{"formula": "gaseous Co(MeCp)(CO)2", "case": "name: dicarbonyl(methylcyclopentadienyl)cobalt", "xc": "ωB97M-V//ωB97X-D3(BJ)", "cobalt 3d content of the orbital vacated by vertical electron removal [%]": 56, "carbon 2p content of the orbital vacated by vertical electron removal [%]": 30, "oxygen 2p content of the orbital vacated by vertical electron removal [%]": 10, "RMS radius of the vertically ionized orbital [angstrom]": 1.6}
{"formula": "a stack of HfO2/nitrided SiO2 on Si(001)", "case": "interface 3, the second interface of SiO2 with HfO2", "xc": "r2SCAN", "remark": "one small model of the interface; the same calculation in HSE06 missed its lab check", "height of the valence band edge of amorphous SiO2 above that of amorphous HfO2 [eV]": -0.50, "electron barrier height from the amorphous SiO2 CBM to the amorphous HfO2 CBM [eV]": -1.42}
{"formula": "dissociation of RuF2(CO) into RuF(CO) and F in the gas phase", "xc": "PBE0-D3(BJ)//ωB97X-D3(BJ)", "remark": "not checked against measurements", "0 K bond dissociation energy [eV]": 4.18}
{"formula": "amorphous In-Ga-Zn-O (In:Ga:Zn = 1:3:6)", "case": "Ga atom (bonded to 4 O; 2.50 Å from the defect) at interstitial H (charge +1; as a hydroxyl; nearest metals Zn at 2.4 Å, Ga at 2.4 Å, Ga at 2.5 Å, Ga at 2.5 Å and Zn at 2.6 Å)", "xc": "r2SCAN", "remark": "such values missed their lab check; a learned potential made the glass; includes a lasting rearrangement of the glass", "⁷¹Ga C_Q [MHz]": 22.7, "quadrupolar asymmetry": 0.41}
{"formula": "B_Zr in ZrSi2(021) (Si-terminated, site depth 4.3 Å)", "case": "axes c < a < b, B relaxes off the site", "xc": "RPBE on rescaled rev-vdW-DF2 geometries", "remark": "the same calculation in rev-vdW-DF2 missed its lab check on pure metals; metastable, as a structure with a displaced host atom lies lower", "substitutional incorporation energy (B source: gaseous BH3 minus 3/2 H2, Zr sink: crystalline Zr) [eV]": 4.16}
{"formula": "fluorine-on-oxygen substitutional defect in Ga2O3 (amorphous)", "case": "O site, d(O–Ga) = 1.86, 1.94, 2.05, 2.08 Å in the pristine structure", "xc": "HSE06 (relaxed in HSE06)", "remark": "a learned potential made the glass; not checked against measurements; one site in one model; a lower form of another sort isn't counted", "O vacancy filling energy relative to ½F2 (q = 0 empty, q = +1 filled, E_F at the CBM, negative if exothermic) [eV]": -3.19, "O vacancy filling energy relative to ½F2 (q = +2 empty, q = +1 filled, E_F at the CBM, negative if exothermic) [eV]": -4.45}
{"formula": "Si0.75Ge0.25 (001) surface, 2×1 reconstruction, no adsorbates", "case": "reaction SiH3CH3(g) → SiH2CH3* + H* (dissociative adsorption) at the two atoms of one dimer (bare Si and bare Si), slab model with a 2.41 nm² lateral cell", "xc": "r2SCAN+rVV10", "remark": "one random arrangement of the alloy", "difference in zero-point energy between the transition state and the adsorbed state [eV]": -0.02, "ΔE_ZPE of the TS with respect to the separated reactants [eV]": 0.01, "zero-point vibrational energy (ZPVE) correction to the adsorption energy of the reactant before it reacts [eV]": 0.03, "ZPE contribution to the overall reaction energy, from the separated reactants to the product [eV]": 0.04}
{"formula": "bare C54-TiSi2(001)", "case": "reaction HfCl4 → HfCl3* + Cl* at a full inhibitor layer of aniline (bound by aniline → C6H6N* + H*; 4.5 per nm²), 1.57 nm² cell", "xc": "r2SCAN+rVV10", "remark": "not checked against measurements; from a constrained structure, not a true saddle; the inhibitors move aside, over an unknown barrier; the slab has a lower form; the top may be a constrained point on the way into the layer", "energy of the transition state with respect to the separated reactants [eV]": 2.18, "increase in TS energy caused by the inhibitor, relative to the uninhibited surface, each at its best site [eV]": 5.58}
{"formula": "amorphous InGaZnO4 (cooled at 270 K/ps)", "case": "Ga atom (neighbours O at 1.81, 1.87, 1.89 and 1.90 Å; nearest metal Ga at 2.97 Å; 2.11 Å from the defect) at an O vacancy (charge +2; the missing O was bonded to 2 In and 1 Ga; nearest metals Ga at 2.1 Å, In at 2.4 Å, In at 2.8 Å, Ga at 3.5 Å and In at 3.8 Å)", "xc": "LAK ΔSCF on r2SCAN geometries", "remark": "not checked against measurements; a learned potential made the glass; includes a lasting rearrangement of the glass; without the cell's charged background, about 0.2 eV higher per unit of positive charge", "Ga 2p core-level shift (CLS) from the mean Ga binding energy in the pristine film [eV]": 0.58}
{"formula": "Σ15 (5-12)[11-2] symmetric tilt grain boundary in fcc Cu", "xc": "r2SCAN", "r_void,max (void center to nearest nucleus) [angstrom]": 2.14}
{"formula": "isolated neutral P–Sb atom pair", "case": "lowest electronic state found, unrestricted calculation", "xc": "scalar-relativistic r2SCAN", "difference between the numbers of majority- and minority-spin electrons at 0.25 Å": 0.00, "difference between the numbers of majority- and minority-spin electrons at 0.3 Å": 0.00, "difference between the numbers of majority- and minority-spin electrons at 0.35 Å": 0.00, "difference between the numbers of majority- and minority-spin electrons at 0.45 Å": 2, "difference between the numbers of majority- and minority-spin electrons at 0.5 Å": 2, "difference between the numbers of majority- and minority-spin electrons at 0.6 Å": 0.00}
{"formula": "Sc at the (10-11)[1-210] symmetric tilt boundary in hexagonal close-packed Ru", "case": "substitutional (Ru replaced), solute loading 2.53 atoms per nm²", "xc": "LAK + Landauer transport", "remark": "the same calculation in r2SCAN missed its lab check on pure metals' clean boundaries; may not be converged", "added area-specific resistance vs. the undoped boundary [fΩ m²]": 0.213, "areal resistance [fΩ m²]": 0.500, "mean probability of electron backscattering at the interface [%]": 44.9, "Landauer conductance per unit cross-sectional area [×10¹⁵ S/m²]": 0.8980}
{"formula": "perovskite CaNiH3", "case": "crystal structure from r2SCAN", "xc": "r2SCAN + Boltzmann transport with a constant mean free path", "remark": "not checked against measurements", "transverse orbital magnetoresistance ratio averaged over three axes for field times mean free path of 100 T nm [%]": 0.35, "transverse orbital magnetoresistance ratio averaged over three axes for field times mean free path of 1000 T nm [%]": 14, "longitudinal Lorentz-force magnetoresistance Δρ/ρ_0 (three-axis mean, B × mean free path = 100 T nm) [%]": 0.057, "longitudinal Lorentz-force magnetoresistance Δρ/ρ_0 (three-axis mean, B × mean free path = 1000 T nm) [%]": 0.88}
{"formula": "free-standing h-BN monolayer with one B vacancy and one Se atom on its surface", "xc": "transition-state theory on rev-vdW-DF2 on r2SCAN+rVV10 geometries", "remark": "not checked against measurements; only between two bound sites, not for getting free; leaving the opening costs more; rough, by a factor of ten or more; no tunnelling", "log10 of the hopping rate in 1/s over the barrier through the sheet, from the landing position at 25 °C": -44.3, "log10 of the hopping rate in 1/s over the barrier through the sheet, from the landing position at 400 °C": -12.6}
{"formula": "amorphous Al2O3 surface bearing 7.2 OH groups per nm²", "case": "MoO2Cl2 adsorbed on a full inhibitor layer of dichlorodimethylsilane (bound by SiMe2Cl2 + H* → SiC2H6Cl* + HCl; 3.6 per nm²), less one molecule per cell,, 1.11 nm² of surface per supercell", "xc": "HSE06-D3(BJ)//r2SCAN+rVV10", "remark": "not checked against measurements; one patch of a glass that a learned potential made; the slab has a lower form", "molecular adsorption energy (negative if bound) [eV]": -0.84}
{"formula": "amorphous HfO2 surface bearing 6.7 OH groups per nm²", "case": "reaction O-H* + MoO2Cl2 → O-MoO2Cl* + HCl at a full inhibitor layer of (dimethylamino)trimethylsilane (bound by SiMe3(NMe2) + H* → SiC3H9* + C2H7N; 2.5 per nm²), less one molecule per cell,, 1.19 nm² slab cell, gas phase at 10 Pa", "xc": "transition-state theory on optB88-vdW//r2SCAN+rVV10", "remark": "not checked against measurements; one patch of a glass that a learned potential made; with estimated vibrations", "log10 of the net turnover frequency in s⁻¹ at 250 °C, neglecting competing reactions": 4.2, "log10 of the net turnover frequency in s⁻¹ at 400 °C, neglecting competing reactions": 3.9, "log10 of the net turnover frequency in s⁻¹ at 550 °C, neglecting competing reactions": 3.2}
{"formula": "monoclinic hafnium zirconate", "sg": "Pc", "case": "C–H defect pair (C_O–H_i), polar orthorhombic phase, Hf and Zr in alternate (001) planes, charge +1, at a 3-fold site of O, C1 symmetry, local vibrational mode: the 3rd highest of 4, a bend or wag of H across its bond to C", "xc": "r2SCAN", "remark": "the structure may be metastable in r2SCAN", "KE(defect H)/KE(mode)": 0.51, "KE(defect C)/KE(mode)": 0.43}
{"formula": "Sn substituting for Al at the (101)[010] symmetric tilt grain boundary in θ-CuAl2", "case": "4.34 solute atoms per nm²", "xc": "PBEsol + Landauer transport", "remark": "the same calculation in r2SCAN missed its lab check on pure metals' clean boundaries; a lower structure of the clean boundary exists; may not be converged", "added area-specific resistance vs. the undoped boundary [fΩ m²]": 0.068, "areal resistance [fΩ m²]": 0.706, "mean probability of electron backscattering at the interface [%]": 41.7, "Landauer conductance per unit cross-sectional area [×10¹⁵ S/m²]": 0.5903}
{"formula": "gas-phase dissociative electron attachment e⁻ + HNEtMe → CH2NHMe + CH3⁻", "case": "parent molecule: ethylmethylamine", "xc": "CCSD(T)//ωB97X-D3(BJ)", "remark": "not checked against measurements", "thermochemical threshold at 0 K [eV]": 3.41}
{"formula": "amorphous In-Ga-Zn-O (In:Ga:Zn = 1:1:2)", "case": "Ga atom (bonded to 4 O; 3.69 Å from the defect) at an O vacancy holding one H (charge -1; as H on metal; the missing O was bonded to 1 In, 1 Ga and 2 Zn; nearest metals Zn at 1.9 Å, Zn at 1.9 Å, In at 2.5 Å, Ga at 2.9 Å and In at 3.4 Å)", "xc": "HSE06 on r2SCAN geometries", "remark": "such values missed their lab check; a learned potential made the glass; it may ionize in a larger cell; metals trap two of the electrons, and in HSE06 such forms are almost never as stable as charge +1; includes a lasting rearrangement of the glass", "⁷¹Ga C_Q [MHz]": 21.7}
{"formula": "splitting of AlH(CH3)Cl* into AlHCl* + CH3* on the mixed aluminum/rhodium-terminated RhAl(110) surface", "xc": "harmonic transition-state theory on optB88-vdW//rev-vdW-DF2", "remark": "the same calculation in rev-vdW-DF2 missed its lab check on barriers", "log10 of the forward rate constant in s⁻¹ at 200 °C": 5.3, "log10 of the forward rate constant in s⁻¹ at 300 °C": 6.5, "log10 of the forward rate constant in s⁻¹ at 400 °C": 7.4, "log10 of the reactive uptake coefficient per gas-surface collision at T = 300 °C": 0.0}
{"formula": "dissociative ionization of gaseous C2F3I by electron impact to give rearranged CFICF⁺, neutral F and 2 outgoing electrons", "case": "parent molecule: trifluoroiodoethylene", "xc": "CCSD(T)//ωB97X-D3(BJ)", "thermochemical threshold at 0 K [eV]": 14.33}
{"formula": "clean 2×1-reconstructed Si(001) surface", "case": "band of the P-H stretch of PH2 bonded to Si (2 modes per cell) at the reacting site after the step PH3(g) → PH2* + H* (at the two atoms of one dimer (bare Si and bare Si)), computational cell 2.4 nm² in area", "xc": "r2SCAN+rVV10", "remark": "not checked against measurements; this method's intensities are noisy on Si and Ge, and weak ones by twofold or more; the product may have lower forms", "I_IR per cell (E ⊥ surface) [km/mol]": 3.0}
{"formula": "aqueous conversion of [FeF4(H2O)2]⁻ (octahedral, sextet) to [FeF4(H2O)]⁻ (trigonal bipyramidal, sextet)", "case": "H₂O(l) used to balance the equation", "xc": "ωB97M-V/SMD//B3LYP-D4 with no outer waters", "remark": "not checked against measurements", "ΔG⦵ at 25 °C [kJ/mol]": 1.9}